First-principles data

## AlIn3Pt2 (Cmmm, no. 65)
LDA results
remark: doubtful: it includes the strain energy of another functional's geometry
formation enthalpy: -0.53 eV/atom

## Sn3SiGe8 (P31m, no. 157)
r2SCAN results
formation enthalpy: 0.09 eV/atom

## In2SbBi (P4mm, no. 99)
r2SCAN+D3(BJ) results
remark: doubtful: it includes the strain energy of another functional's geometry
formation enthalpy: -0.01 eV/atom

## MnFeGe2 (P21)
PBEsol results
formation enthalpy: -0.19 eV/atom

## Pt3SSe5 (Cm)
PBE+D3(BJ) results
formation enthalpy: -0.38 eV/atom

## ReMoS4 (C2/m, no. 12), sheet, layer count 1
r2SCAN+D3(BJ)-ATM results
remark: doubtful: it includes the strain energy of another functional's geometry
formation enthalpy: -0.69 eV/atom

## Bi2Sb4Se9, sheet
rSCAN results
remark: doubtful: it includes the strain energy of another functional's geometry
formation enthalpy: -0.31 eV/atom

## Sn2AuAg4In5 (Cm)
PET-MAD-S 1.6 (machine-learned potential) results
formation enthalpy: 0.00 eV/atom

## Sn2GeSi (R3m, no. 160)
MACE-MPA-0 (machine-learned potential) results
formation enthalpy: 0.14 eV/atom

## alpha-quartz germanium dioxide
r2SCAN results
formation enthalpy: -1.76 eV/atom
measured: formation enthalpy -1.904 eV/atom (quartz type)

## Pt3Cs2S2Se2 (Fmm2, no. 42)
r2SCAN results
remark: doubtful: it includes the strain energy of another functional's geometry
formation enthalpy: -0.87 eV/atom

## Sn2CuAu (P-3m1, no. 164)
PBE results
formation enthalpy: -0.12 eV/atom